{"compound": "zinc-blende GaAs", "space_group": "F-43m", "system": "N on As's site next to S on As's site, charge 0, spin 1/2, about Cs symmetry, nucleus: Ga with 1 S at 2.42 Å and 3 As at 2.44 to 2.45 Å, 4.46 Å from the atom with the most spin", "method": "HSE06 hybrid DFT", "remark": "this charge is never the stable one; probably depends on the cell's size; rough, as it's sensitive to the k-mesh; the isotropic part lacks core polarization", "gallium-69 contact hyperfine constant [MHz]": 171, "anisotropic part (A∥ − a_iso)/2 of the ⁶⁹Ga hyperfine interaction [MHz]": 5.59}
{"compound": "wurtzite GaN", "space_group": "P63mc", "system": "As on N's site next to Mn on Ga's site, charge -1, spin 5/2, about C3v symmetry, nucleus: Ga with 4 N at 1.90 to 1.99 Å, 2.84 Å from the atom with the most spin, mean of 3 alike", "method": "HSE06 hybrid DFT", "remark": "the isotropic part lacks core polarization", "gallium-69 contact hyperfine constant [MHz]": 1.43, "anisotropic part (A∥ − a_iso)/2 of the ⁶⁹Ga hyperfine interaction [MHz]": -0.51}
{"compound": "monoclinic Ga₂O₃", "system": "Li-Zn pair (Li_Ga–Zn_Ga), charge 0, spin 1/2, on the Ga site with 4 O at a mean 1.84 Å and the Ga site with 4 O at a mean 1.84 Å, about C1 symmetry, nucleus: Ga with 4 O at 1.82 to 1.87 Å, 1.87 Å from the atom with the most spin", "method": "PBEsol on HSE06 geometries", "remark": "the isotropic part lacks core polarization", "gallium-69 contact hyperfine constant [MHz]": -65.9, "anisotropic part (A∥ − a_iso)/2 of the ⁶⁹Ga hyperfine interaction [MHz]": 1.44}
{"compound": "3C-GaP", "system": "Ga on the P site, charge 0, spin 1, about C3v symmetry, nucleus: Ga with 3 P at 2.33 to 2.36 Å and 1 Ga at 2.50 Å, 2.5 Å from the atom with the most spin, mean of 3 alike", "method": "r2SCAN on HSE06 geometries", "remark": "the ground state is unsure; the isotropic part lacks core polarization; in a test radical the isotropic part was over 25% off the all-electron value", "gallium-69 contact hyperfine constant [MHz]": 162, "anisotropic part (A∥ − a_iso)/2 of the ⁶⁹Ga hyperfine interaction [MHz]": 32.0}
{"compound": "alpha-Al₂O₃", "system": "Cl-Ga pair (Cl_O–Ga_Al), charge 0, spin 1/2, about C1 symmetry, nucleus: Ga with 3 O at 1.90 to 2.03 Å and 1 Cl at 2.43 Å, part of the defect and with the most spin", "method": "DD-PBE0 on HSE06 geometries", "remark": "this charge is never the stable one; the isotropic part lacks core polarization", "gallium-69 contact hyperfine constant [MHz]": 8974, "anisotropic part (A∥ − a_iso)/2 of the ⁶⁹Ga hyperfine interaction [MHz]": 6.91}